compound & space group & system & functional & remark & result \\
\hline
Ga-Zn-O in the amorphous phase (Ga:Zn at. ratio 1:2) & - & O atom (bonded to 2 Ga and 1 Zn at 1.82 to 1.98 Å) (the lower in coupling of 2 such), quenched structure 1, no defects & LAK on r2SCAN geometries & such values missed their lab check; a learned potential made the glass & ¹⁷O C_Q 4.31 MHz \\
Cu & #225 & oxygen interstitial migration & r²SCAN & this method missed its lab check on diffusivities & 3D migration energy barrier E$_m$ without zero-point correction 0.60 eV; E$_m$ (3D diffusion, with ZPE) 0.59 eV \\
WCl(a) → W(a) + Cl(a) dissociation step on the W(110) facet & - & - & rev-vdW-DF2 & this method missed its lab check & activation energy from the adsorbed reactant 0.47 eV \\
reaction Mo(C6H6)* + O* → Mo(cyclo[CCHCHCHCHCH])* + OH* on Mo(321) & - & - & RPBE//rev-vdW-DF2 & this method puts whole depositions too far uphill & energy change of the surface reaction, each species adsorbed on its own 0.29 eV \\
reaction [SiF$_2$(OH)$_3$]⁻ + HF ⇌ [SiF$_3$(OH)$_2$]⁻ + H$_2$O in aqueous solution & - & - & DLPNO-CCSD(T)/CBS//B3LYP-D4 plus ωB97M-V/SMD solvation with no outer waters & not checked against measurements, and ωB97M-V/SMD's mean absolute error on binding constants is 8.1 log units & logarithmic equilibrium constant log K at 25 °C 8.0 \\
gas-phase dissociation PCl2(OSiMe3) → PCl(OSiMe3) + Cl & - & - & ωB97M-V//ωB97X-D3(BJ) & not checked against measurements & energy required to break the bond at T = 0 K 3.58 eV \\
Co at the Ir/TiN coincidence phase boundary with (111) planes facing each other and N-terminated TiN & - & lowest-energy interstitial site, 1 solute per 1.02 nm², 16:13 surface-cell coincidence, twist 13.9°, TiN strain 0.8% and 0.8% & r²SCAN & not checked against measurements; an idealized interface, with no sites tried inside the TiN & solute segregation energy, referenced to a substitutional site in bulk Ir (negative values favour segregation) -0.64 eV \\
Ruddlesden-Popper Sr4Ti3O10 & - & (001) film clamped to the lattice of SrMoO3, space group Aea2 & LDA & not checked against measurements & energy cost of straining the stress-free cell 120.5 meV per formula unit; average in-plane stress σ$_{avg}$ (> 0 for tension) 4.7 GPa; applied biaxial strain (positive for tension) 1.82 % \\
gaseous NiO(OH)⁺ & - & quintet, cation of: hydroxooxonickel & PBE0-D3(BJ)//ωB97X-D3(BJ) & the triplet is spin-contaminated, so the true gap may differ much; a ground state's spin is unsure & ΔE(quintet → triplet) excluding zero-point energy 0.04 eV \\
aqueous oxidation of the Si-H bond of Si(OH)-H on an edge of a ten-atom cage cut from silicon and capped with H, as on a (100) face (a cluster model of silicon) by H2O2 & - & 1 M etchant, +3 explicit H2O, multi-step oxidation & ωB97M-V/SMD//B3LYP-D4 & this method missed its lab check & gas-phase electronic contribution to the activation free energy at 25 °C 7.1 kJ mol⁻¹; solvation contribution to the Gibbs free energy of activation (implicit solvent, 25 °C) 52.5 kJ mol⁻¹; ZPE contribution to ΔG‡ at 25 °C 1.3 kJ mol⁻¹; thermal enthalpy term in the activation free energy at 25 °C -4.3 kJ mol⁻¹; −TΔS‡ at 25 °C 64.4 kJ mol⁻¹ \\
alpha-quartz SiO$_2$ & - & substitutional vanadium on the silicon site, charge 0, spin 1/2, about C2 symmetry, nucleus: V with 4 O at 1.76 to 1.77 Å, part of the defect and with the most spin & HSE06 & not checked against measurements & eQV_zz/h (⁵¹V) 7.29 MHz; EFG asymmetry (V$_{xx}$ − V$_{yy}$)/V$_{zz}$ 0.80 \\
molecular O$_2$ interstitial defect in low-density a-InGaZnO$_4$ (5.24 g/cc) & - & site: beside a void, form at q = 0: triplet O$_2$, metal bonds: none on either O, E$_C$ − E$_F$ = 0 eV, reference: O$_2$(g) & HISS & a learned potential made the glass; not checked against measurements, and a related check on crystals missed; without dispersion; one site in one model & formation energy at charge 0 0.01 eV; formation energy at charge -1 -0.66 eV; formation energy at charge -2 -1.27 eV \\
neutral As atom interacting with a neutral Se atom in vacuum & - & most stable electronic state found & scalar-relativistic r2SCAN & - & energy gap between the two lowest electronic configurations found at 0.25 Å 0.36 eV; energy gap between the two lowest electronic configurations found at 0.4 Å 0.67 eV; energy gap between the two lowest electronic configurations found at 0.5 Å 0.66 eV; energy gap between the two lowest electronic configurations found at 0.6 Å 0.61 eV; energy gap between the two lowest electronic configurations found at 0.7 Å 0.50 eV \\
amorphous In-Ga-Zn-O (In:Ga:Zn = 5:1:3) & - & O atom (neighbours In at 2.09 Å (which has 6 O), In at 2.11 Å (6 O), In at 2.24 Å (6 O), In at 2.25 Å (6 O)), no defects, quench #1, broadening = 1 eV, energy calibrated to expt. ZnO peak & r2SCAN with half a core hole & not checked against measurements; a learned potential made the glass & O K-edge XANES peak height (absolute cross section, peak 1 of 3) 1.05 Mb; O K-edge XAS peak cross-section (peak 2 of 3) 0.79 Mb; oxygen K-edge X-ray absorption cross section at peak 3 of 3 0.91 Mb \\
perovskite LaGaO3 & - & stress-free, space group Pnma, pseudocubic axes a ≤ b ≤ c, single domain at 0 K and fixed strain & LDA & - & smallest eigenvalue of the static dielectric tensor 24.1; middle eigenvalue of the static dielectric tensor 24.5; static dielectric constant ε$_s$ (largest principal component) 29.2 \\
gas-phase dissociative electron attachment e⁻ + SnCl4(NMe3) → SnCl3(NMe3) + Cl⁻ & - & - & ωB97M-V//ωB97X-D3(BJ) & not checked against measurements & 0 K thermochemical limit for the reaction -0.22 eV \\
alpha-Al$_2$O$_3$ & - & aluminum-site vacancy (V$_\text{Al}$), charge +2, spin 3/2, about C1 symmetry, nucleus: Al with 6 O at 1.82 to 1.99 Å, 1.94 Å from the atom with the most spin & HSE06 & a lower, rearranged state exists; the state is in doubt; the isotropic part lacks core polarization & ²⁷Al isotropic hyperfine coupling constant -7.91 MHz; ²⁷Al anisotropic hyperfine constant b (A∥ = a + 2b) 0.44 MHz \\
the gas-phase dissociative ionization e⁻ + Si(CF3)Cl3 → Si(CF3)Cl2 + Cl⁺ + 2 e⁻ & - & - & PBE0-D3(BJ)//ωB97X-D3(BJ) & not checked against measurements & 0 K thermochemical limit for the reaction 17.59 eV \\
amorphous In-Ga-Zn-O (In:Ga:Zn = 1:1:2) & - & O atom (bonded to 2 In and 2 Zn; 3.05 Å from the defect) at an O vacancy holding two H (charge +2; as one H on metal and a hydroxyl; the missing O was bonded to 2 In and 2 Zn; nearest metals Zn at 1.8 Å, In at 2.1 Å, In at 2.4 Å, Zn at 3.0 Å and Ga at 3.4 Å) & r²SCAN & such values missed their lab check; a learned potential made the glass & ¹⁷O C_Q -2.34 MHz; electric-field-gradient (EFG) asymmetry η 0.55 \\
zinc-blende InP & F-43m & P on In's site, charge +2, Td symmetry & HSE06 at r2SCAN's lattice & further local modes may be missing & ⟨d(P–P)⟩ over 4 P neighbors of the defect P (64-site cell, single k-point) 2.264 Å \\
fcc Rh Σ9 (221)[1$\bar{1}$0] symmetrical tilt grain boundary with F impurity & - & areal solute density 1/0.87 nm⁻² & RPBE & the same calculation in r2SCAN missed its lab check & E$_{seg}$,min (from a bulk Rh substitutional site, negative if bound) -1.15 eV \\
gas-phase dissociation HfCp2(OMe)2 → HfCp(OMe)2 + Cp & - & - & B2GP-PLYP-D3(BJ)//ωB97X-D3(BJ) & not checked against measurements & energy required to break the bond at T = 0 K 3.81 eV \\
the gas-phase dissociation Ru(EtCp)(CO)2 → Ru(CO)2 + EtCp & - & - & ωB97M-V//ωB97X-D3(BJ) & not checked against measurements & energy required to break the bond at T = 0 K 4.17 eV \\
H interstitial near the amorphous Al$_2$O$_3$/amorphous InGa$_3$Zn$_2$O$_8$ interface & - & distance to interface 1 = 0.6 Å, in a-Al$_2$O$_3$, CN(O) = 1 at q = +1, CN(O) = 2 at q = -1 & TASK & one site in one model; shallow levels aren't counted & q for E$_{VBM}$ ≤ E$_F$ ≤ E$_{CBM}$ in a-InGa$_3$Zn$_2$O$_8$ 1 e \\